Simulation summary

With r2SCAN, we obtain for Ga substituting for Mn in wolframite-type MnMoO4 (P2/c) (1 in 4) (remark: not the ground state) a cell spin magnetic moment of 16 μ_B and a largest atomic spin magnetic moment of 4.263 μ_B.